Calculated properties

LiYTe2 (space group P4/mmm) by vdW-DF-cx -> Debye temperature from elastic constants 248.9 K
Cd3Zn5S5Se3 (space group P3m1), at the lattice parameters of Mg3Zn5S5Se3 by HSE06 -> calculated band gap 2.28 eV